First-principles data

compound & symmetry & theory & vib. free energy (50 K) [meV/atom] & vib. free energy (100 K) [meV/atom] & vib. free energy (200 K) [meV/atom] & vib. free energy (298 K) [meV/atom] & vib. free energy (600 K) [meV/atom] & vib. free energy (1000 K) [meV/atom] \\
\hline
C6H4Cl2N2NiS & Pmma & r²SCAN+rVV10 & 163 & 162 & 155 & 143 & 83 & -38 \\
lizardite-2H1 (Mg$_3$Si$_2$O$_5$(OH)$_4$) & - & r²SCAN+rVV10 & 137 & 136 & 132 & 122 & 64 & -61 \\
rubidium hexafluoroantimonate (RbSbF$_6$) & R$\bar{3}$ & r2SCAN & 50 & 45 & 27 & 0.0 & -121 & -338 \\
scandium dihydrogen phosphate (Sc(H$_2$PO$_4$)$_3$) & R3c & r2SCAN & 152 & 150 & 143 & 130 & 64 & -68 \\
NbGe2 & P6222 & r2SCAN & 33 & 30 & 14 & -12 & -137 & -362 \\
Sr$_2$Ni(SeO$_3$)$_2$Cl$_2$ & P2$_1$/c & r²SCAN+U & 54 & 51 & 37 & 14 & -94 & -295 \\
yttrium metaphosphate (YP$_3$O$_9$) & Cc & r2SCAN & 97 & 96 & 87 & 72 & -3 & -152 \\
stannite CZTSe & - & r2SCAN & 25 & 20 & -3 & -38 & -187 & -445 \\